Calculated properties

compound, symmetry, system, theory, remark, result, experiment
rhombohedral Mo2W5, #166, -, hybrid DFT (HSE06), -, calculated bandgap 0.00 eV, -
C4Cl3CoO4Si, R3, -, PBEsol+DMFT, -, largest long-lived d-shell local moment in the paramagnetic state 0.024 Bohr magnetons; highest instantaneous on-site magnetic moment of the d electrons 1.280 Bohr magnetons, -
tetragonal LaCoGa5, #123, -, DFT-LDA, doubtful: it includes the strain energy of another functional's geometry, formation enthalpy -0.46 eV/atom, -
trigonal IrCoCu2Al6, #164, "P-3m1 ordering, 33% unlike pairs", r2SCAN-L, doubtful: it includes the strain energy of another functional's geometry, energy relative to the P3m1 ordering 0.198 meV/atom, -
monoclinic C6Cl2N4S2, #14, P = 6 GPa, r2SCAN+SOC, -, calculated bandgap 0.82 eV, -
ZnAl2O4 spinel, Fd-3m, +0.5% uniaxial strain along [110], LAK, doubtful, orientationally averaged effective hole mass (harmonic average) 0.955 m₀, -
palmierite-type Ba3Nb2O8, R-3m, +1% biaxial strain in the (0001) plane, DFT (PBEsol), -, calculated min. direct gap 4.656 eV, -
ZrNi2Sb, P63/mmc, -, hybrid DFT (HSE06), -, density of states within about 0.2 eV of the Fermi energy 0.475 states/eV per atom, -
lapieite (CuNiSbS3), -, "(001) biaxial strain, ε = -1%", DFT (r2SCAN), -, orientationally averaged effective hole mass (harmonic average) 0.844 m₀; elastic strain energy 1.219 meV/atom; avg. in-plane stress (+ = tension) -0.985 GPa, -
orthorhombic Sc4FeCu3, #47, -, DFT (PBEsol), -, density of states within about 0.2 eV of the Fermi energy 0.717 states/eV per atom, -
cubic Pd7Pb, #225, P = 6 GPa, DFT (r2SCAN), -, a-axis lattice constant 7.887 Å; crystal density 12.89 g/cm^3; mean distance to the closest neighbouring atom 2.789 Å; shortest Pb–neighbor distance in the first coordination shell 2.789 Å; maximum first-shell Pb–neighbour separation r_max 2.789 Å; relative volume change -3.279 %, -
USb, P63/mmc, started as wurtzite, MS0, -, magnetic moment per atom 1.47 μB/atom, -
tetragonal HfCd, #129, -, vdW-DF2, -, atomic volume 23.6 Å³ per atom, -
tetragonal ScNbMn4, #123, -, DFT (PBEsol), -, formation enthalpy 0.01 eV/atom, -
FeCo5Ga2, I4/mmm, +1% uniaxial strain along [100], DFT (r2SCAN), -, density of states within about 0.2 eV of the Fermi energy 0.536 states/eV per atom; degree of spin polarisation around EF -41.21 %; largest on-site spin moment 3.012 Bohr magnetons, -
tetragonal Np, #129, "(001) biaxial strain, ε = +3.6%", SOGGA11, -, calculated bandgap 0.00 eV, "unstrained Np (β, P4/nmm): band gap 0 eV (metallic, no gap)"
tetragonal Lu2FeIn, #123, lattice fixed to that of Sc2FeIn, hybrid DFT (HSE06), -, density of states within about 0.2 eV of the Fermi energy 0.211 states/eV per atom; average vF 8.750 10⁵ m/s, -
rhombohedral In6AlN3As4, #160, -, DFT (PBEsol), -, formation enthalpy 0.14 eV/atom, -
trigonal MgAl2SnO6, #164, -, HSEsol, -, calculated bandgap 1.44 eV, -
rhombohedral BaOsF6, #166, P = 10 GPa, PBEsol+SOC, -, largest on-site spin moment 1.076 Bohr magnetons; maximum absolute m_orb over all atomic sites 0.408 Bohr magnetons, -
hexagonal Co4PdCu, #174, uniaxial [11-20] strain of +1.6%, DFT (PBEsol), -, magnetic moment per atom 1.19 μB/atom, -
orthorhombic FePd6Ni2, #69, "(001) biaxial strain, ε = +1.2%", PET-OMat-S (machine-learned potential), -, atomic volume 14.1 Å³ per atom, -
trigonal CsCrSO6, #149, parallel magnetic moments, M11, -, magnetic moment per atom 0.11 μB/atom, -
trigonal Pb3SrTa2S9, #164, -, hybrid DFT (HSE06), -, calculated bandgap 1.40 eV, -